At the ωB97M-V/SMD//B3LYP-D4 level, the third transition state of OH⁻ attack on the silicon nitride model cluster Si(NH2)2(OH)-NHSiH3 in aqueous solution (Si–N cleavage pathway) (4 further explicit waters, etchant at 1 mol/L, associative path; at this point: H transfer) shows a Si-N Wiberg bond order (bond to the leaving group) of 0.48, an intrinsic atomic orbital charge on the central Si of 1.76 e and an intrinsic atomic orbital charge on the leaving N of -1.04 e.
According to ωB97M-V//r2SCAN+rVV10, the ligand transfer F* + AlCl(CH3)2 → Cl* + AlF(CH3)2, which hands Cl to a top Cd atom (originally bonded to 7 F) on CdF2(111) (1.50 nm² cell) (remark: r2SCAN+rVV10 missed its lab check on barriers; no saddle was found) has an activation barrier (from the adsorbed state) of 0.98 eV.
According to r2SCAN+rVV10, Al_5/ML-MoSe2 (ML = monolayer) (adsorbed without reacting with the surface) (remark: this method missed its lab check) has an energy of the heaped or upright form less the flat-lying form of -0.03 eV.
At the LAK on r2SCAN geometries level, an O atom (bonded to 2 In and 2 Ga; 2.71 Å from the defect) at an O vacancy holding one H (charge +1; as H on metal; the missing O was bonded to 3 In and 1 Ga; nearest metals Ga at 1.9 Å, In at 2.2 Å, In at 2.3 Å, In at 2.7 Å and Zn at 3.0 Å) in amorphous mixed oxide of indium, gallium and zinc in the atomic proportions 3:1:2 (remark: such values missed their lab check; a learned potential made the glass) shows a quadrupole coupling C_Q of ¹⁷O of 2.31 MHz.
At the HSE06 on r2SCAN geometries level, a Ga atom (bonded to 4 O; 3.43 Å from the defect) at interstitial H (charge +1; as a hydroxyl; nearest metals In at 2.4 Å, In at 2.6 Å, Ga at 3.0 Å, In at 3.1 Å and In at 3.3 Å) in amorphous mixed oxide of indium, gallium and zinc in the atomic proportions 3:2:1 (remark: such values missed their lab check; a learned potential made the glass) shows a quadrupole coupling C_Q of ⁷¹Ga of 10.8 MHz.
At the r²SCAN level, a Ga atom (with a share of the trapped electrons; neighbours O at 1.84 and 2.07 Å; nearest metal In at 2.75 Å; 0.8 Å from the defect) at an O vacancy with one H 2.7 Å away (charge -1; as H on metal; the missing O was bonded to 1 In and 2 Ga; the metals nearest to the vacant site are Ga at 0.8 Å, In at 2.3 Å, Ga at 2.8 Å, Ga at 3.2 Å and Ga at 3.5 Å) in amorphous In-Ga-O with In:Ga = 1:2 (remark: a learned potential made the glass; metals trap two of the electrons, and in HSE06 such forms are almost never as stable as charge +1) shows a gain of s electrons in the atom's sphere (relative to the same atom without the defect) of 0.29.
According to binary-encounter-Bethe (BEB) theory on G0W0 levels//ωB97X-D3(BJ), gaseous PMe2(NHtBu) (name: (tert-butylamino)dimethylphosphine) (remark: not checked against measurements) has a total electron-impact ionization cross section at 70 eV of 24.9 Å², a total electron-impact ionization cross section at 100 eV of 23.9 Å², a total electron-impact ionization cross section at 200 eV of 18.6 Å², a total electron-impact ionization cross section at 500 eV of 10.7 Å² and a total electron-impact ionization cross section at 1000 eV of 6.47 Å².
At the r2SCAN on HSE06 geometries level, a complex of a lanthanum-on-zirconium substitution and an yttrium-on-zirconium substitution in monoclinic zirconium oxide (P21/c) (charge -1, spin 1/2, about C1 symmetry, nucleus: Zr with 7 O at 2.04 to 2.34 Å, 4.02 Å from the atom with the most spin) (remark: this charge is never the stable one; the isotropic part lacks core polarization; in a test radical the isotropic part was over 25% off the all-electron value) shows an axial ⁹¹Zr hyperfine coupling b (A∥ = a + 2b) of -3.99 MHz.
At the rev-vdW-DF2//r2SCAN+rVV10 level, the ligand transfer F* + HBr → Br* + HF, which hands Br to a top Al atom (originally bonded to 2 O and 2 F) on fluorine-passivated α-Al2O3(0001) with 10.2 fluorine atoms per nm² (lateral cell area of 1.37 nm²) (remark: not checked against measurements; the starting site has a lower form) shows an adsorption energy before reaction (negative if bound) of -0.29 eV and a reaction energy (from the separated reactants to the separated products) of 0.20 eV.
According to rev-vdW-DF2, gaseous Hf(C6H10NO)2(NEt2)2 (C6H10NO has SMILES CN=C(C)C=C(C)[O-]) (from the C2/c structure with 2 formula units per primitive unit cell, hypothetical, modelled on the Zr analogue's crystal packing) has a lowest harmonic wavenumber of 30 cm-1.
At the harmonic transition-state theory on optB88-vdW//rev-vdW-DF2 level, the reaction CH3OH* → CH2OH* + H* on Ru(10-15) precovered with 1.8 (Cp) per nm² (1.69 nm² cell) (remark: the same calculation in rev-vdW-DF2 missed its lab check on clean surfaces' barriers; the barrier may be too high, as the path starts above the reactants' lowest state; any barrier to entering the layer is left out) shows a log10 of the reaction probability per collision from the gas (300 °C, if the layer doesn't block it) of -2.9.
According to r2SCAN molecular dynamics, one impact of a neutral 25 eV Cl atom on pristine Cu(111) (normal incidence, impact line 0.71 Å from one top Cu atom and 1.90 Å from another top Cu atom, slab at 0 K) (remark: an atom too slow to escape was removed all the same; one trajectory, not a mean) has a kinetic energy of the atoms that stay (at the run's end, after 530 fs) of 4.41 eV, a gain in potential energy (at the run's end, after 530 fs) of 5.50 eV and an energy carried off by the damping that stands for the surrounding solid (at the run's end, after 530 fs) of 12.33 eV.
At the RPBE ΔSCF on r2SCAN+rVV10 geometries level, a Cl atom (bonded to Hf, and to Ta of the surface; one of 2 alike) of intact adsorbed HfCl4 on bare Ta(110) surface (0.81 nm⁻² coverage) (remark: its lab check passed, but had no case like this; partly dissociated, with a bond stretched by over 18%) shows a core-level Cl 2p3/2 binding energy (from the Fermi level, calibrated to one measured line) of 199.35 eV.
At the optB88-vdW//rev-vdW-DF2 level, the reaction Co(CH2CHCH2)(CO)3* → Co(CH2CHCH2)(CO)2* + CO* on Co/Si-terminated CoSi(100) precovered with 15.4 H per nm² (1.56 nm² cell) (remark: the same calculation in rev-vdW-DF2 missed its lab check on clean surfaces' barriers; an adsorbed state may be short-lived) shows an activation barrier from the adsorbed reactant of 0.28 eV.
According to r2SCAN+rVV10//rev-vdW-DF2, SiH3 adsorbed on the Si-terminated NiSi2(111) surface pre-covered by 13.0 Ni nm⁻² (simulation cell of 1.15 nm² in the surface plane) (remark: the same calculation in rev-vdW-DF2 missed its lab check on clean surfaces) has a formation energy (against SiH4(g) and H2(g)) of -2.27 eV and a change in adsorption energy from the clean surface (positive if weaker) of -1.51 eV.
At the r²SCAN level, a copper-on-indium substitution in indium monophosphide (defect charge of -2) (remark: such values missed their lab check, which had only other elements; one k-point can split like atoms by about 0.3 eV) shows an initial-state P 2p binding-energy shift from the perfect crystal (mean over 4 atoms 2.3 Å from the defect's centre) of -0.74 eV and an initial-state In 3d binding-energy shift from the perfect crystal (mean over 11 atoms 4.1 Å from the defect's centre) of -0.55 eV.
At the HISS level, interstitial H in a non-crystalline In-Mg-Zn mixed oxide (In:Mg:Zn = 3:1:2 by moles of metal) (remark: a learned potential made the glass; not checked against measurements) shows a standard deviation over sites of the transition level (+1/-1, counting only the hydride at -1) of 0.27 eV.
At the optB88-vdW//rev-vdW-DF2 level, the HfSi(210) surface reaction HCO* → CH* + O* (Si-terminated slab, cell edges b < c < a) (remark: the same calculation in rev-vdW-DF2 missed its lab check) shows an activation barrier from the adsorbed reactant of 0.62 eV.
According to r²SCAN, a complex of a nitrogen-on-phosphorus substitution and hydrogen in an interstitial position in gallium monophosphide (charge -1, atom: P with 4 Ga at 2.33 to 2.41 Å, 2.8 Å from the defect) has a Bader charge of P (ground state) of -0.79 e and a change in the Bader charge of P (from the perfect crystal) of 0.01 e.
At the ωB97M-V//ωB97X-D3(BJ) level, the vapor-phase conversion of GaH(CH3)2 and BH3 into GaH2(CH3) and BH2CH3 by exchange of ligands (remark: not checked against measurements) shows a reaction enthalpy at 298 K of -24.2 kJ/mol, a Gibbs energy of reaction at 100 °C and 1 bar of -30.8 kJ/mol, a Gibbs energy of reaction at 200 °C and 1 bar of -32.9 kJ/mol, a Gibbs energy of reaction at 300 °C and 1 bar of -35.0 kJ/mol and a Gibbs energy of reaction at 400 °C and 1 bar of -37.1 kJ/mol.
At the r²SCAN level, an As vacancy close to the interface between Al2O3 and the cation-terminated (001) surface of In0.5Ga0.5As (4.9 Å from interface 1 toward the In0.5Ga0.5As bulk, top cation-terminated (001) In0.5Ga0.5As/Al2O3 boundary, bonds to 2 Ga + 2 In) (remark: one site in one model; shallow levels aren't counted; includes a wider rearrangement of the stack) shows a stable charge across the gap of In0.5Ga0.5As of 1 e.
At the HSE level, a Ga atom (bonded to 4 N at 1.92 to 1.95 Å; 2.2 Å from the defect's centre; 6.0 Å into the Al0.25Ga0.75N from the interface at the metal face (0001) of Al0.25Ga0.75N) at interstitial H (charge +1; 3.9 Å into the Al0.25Ga0.75N from the interface at the metal face (0001) of Al0.25Ga0.75N) in a stack of Si3N4/Al0.25Ga0.75N system (polar Al0.25Ga0.75N orientations) (remark: one small model of the interface) shows an intrinsic-atomic-orbital (IAO) charge of Ga (ground state) of 0.87 e.
At the r2SCAN on HSE06 geometries level, Sr on Ga's site in beta-Ga2O3 (C2/m) (charge +1, spin 1, on the Ga site with 6 O at a mean 2.00 Å, about Cs symmetry, nucleus: Ga with 6 O at 1.93 to 2.07 Å, 2.07 Å from the atom with the most spin, mean of 2 alike) (remark: a lower, rearranged state exists) shows a quadrupole coupling eQVzz/h of ⁶⁹Ga of 13.4 MHz and a net spin on the atom (in its Voronoi cell) of -0.003 electrons.
At the r2SCAN ΔSCF on r2SCAN+rVV10 geometries level, a surface Ag atom (bonded to 9 Ag, and to Mo of the adsorbate; 0.1 Å below the adsorbate-free surface's top heavy atom) beside the adsorbed product of the step MoO2Cl2 → MoO2Cl* + Cl* on bare Ag(111) (coverage 0.87 per nm²) (remark: its lab check passed, but had no case like this; the product may have lower forms) shows a core-level Ag 3d5/2 binding energy (from the Fermi level, calibrated to one measured line) of 368.36 eV, a core-level Ag 3d5/2 binding-energy shift (relative to the substrate's own line) of 0.04 eV, an initial-state part of the Ag 3d5/2 shift (relative to the substrate's own line) of 0.19 eV and a final-state (screening) part of the Ag 3d5/2 shift (relative to the substrate's own line) of -0.15 eV.
According to r2SCAN-D4//ωB97X-D3(BJ), the reactant complex of the gas-phase ligand exchange Al(C2H5)3 + SiCl(CH3)3 → Al(C2H5)2Cl + Si(CH2CH3)(CH3)3 (singlet) (remark: not checked against measurements) has an enthalpy at 298 K relative to the separated reactants of -38.5 kJ/mol.
According to r2SCAN+rVV10, an adatom of In on free-standing monolayer 1T-SnSe2 (remark: a shallow level, mostly set by the cell's size; depends on the cell's size; such values missed their lab check) has a transition level above valence band (+1/0) of 0.76 eV, a transition level below conduction band (+1/0) of 0.34 eV and a transition level relative to the vacuum level (+1/0) of -5.58 eV.
At the HSE06-D3(BJ)//r2SCAN+rVV10 level, the etch step (*O)SiF3 + HF(g) + iPrOH(g) → *OH + CH3(CH(CH3)(OH))(g) + SiF4(g) (HF breaking the last Si-O back bond, with iPrOH as the proton's relay; once the site has reacted with 2 HF) on amorphous SiO2 with 4.1 OH per nm² (at the Si that starts bonded to F at 1.56, F at 1.57, F at 1.57 and O at 1.60 Å, whose 1.60 Å bond breaks, 1.45 nm² cell) (remark: r2SCAN+rVV10 missed its lab check on barriers; one patch of a glass that a learned potential made; one site of one small amorphous model; the products lie above the transition state; the saddle covers only part of the step; the surface is metastable, as it has a lower form) shows an activation barrier (from the adsorbed state) of 0.37 eV, a transition-state energy (relative to the separated reactants) of -0.92 eV and an overall barrier (largest rise from any state to a later one, desorption included) of 1.15 eV.
According to HSE06 on r2SCAN+rVV10 geometries, P42/nmc tetragonal ZrO2, Tb on 12.5% of cation sites, compensating O vacancies on 3.12% of O sites (no applied stress, one SQS realization with cell contents Zr28Tb4O62) (remark: not checked against measurements; a more distorted form of the stress-free polar phase is lower; 4f levels left out) has a highest filled level relative to the polar Pca21 phase's (aligned at the anions) of -0.04 eV and a lowest empty level relative to the polar Pca21 phase's (aligned at the anions) of 0.53 eV.
According to r²SCAN, an O atom (bonded to 2 Ga and 1 Zn; 2.56 Å from the defect) at interstitial H (charge -1; as H on metal; nearest metals Ga at 1.5 Å, Ga at 2.5 Å, Ga at 2.8 Å, Ga at 2.9 Å and Ga at 2.9 Å) in amorphous Ga-Zn-O with Ga:Zn = 5:1 (remark: such values missed their lab check; a learned potential made the glass; usually not the lowest form at this charge; includes a lasting rearrangement of the glass; the sign means little, as η is near 1) has a quadrupole coupling C_Q of ¹⁷O of -4.91 MHz and a field-gradient asymmetry η of 0.94.
According to LC-ωPBE-D3(BJ)/SMD//B3LYP-D4, the H3PO4-aided Si-O hydrolysis step in aqueous etching of Zr silicate (cluster model SiF3-OZr(OH)3) (extra explicit waters: 3, etchant: 1 M, mechanism: associative) (remark: this method missed its lab check; the change with temperature is unreliable; the metal has fewer neighbors than in many solids, so may react far more easily than its film; the metal may hold too few waters; forms with a further bridge, which can be much lower, were left out) has a log10 of the Eyring rate per bond in s⁻¹ (80 °C, 1 mol/L of etchant) of 5.5 and a log10 of the Eyring rate per bond in s⁻¹ (160 °C, 1 mol/L of etchant) of 6.9.
According to TASK, a Si vacancy near the SiO2/4H-SiC(1-100) interface (at a depth of 3.7 Å in the 4H-SiC from interface 1, site bound to 4 C) (remark: one site in one model; the same calculation in HSE06 missed its lab check) has a transition level above valence band of 4H-SiC (-1/-2) of 1.83 eV and a transition level above valence band of 4H-SiC (-2/-3) of 2.52 eV.
At the HSE06 on r2SCAN geometries level, interstitial molybdenum diffusion in iridium(IV) oxide (P42/mnm) (remark: not checked against measurements; a hybrid on so coarse a k-mesh is unreliable in a metal) shows a migration barrier (along [001]) of 0.34 eV.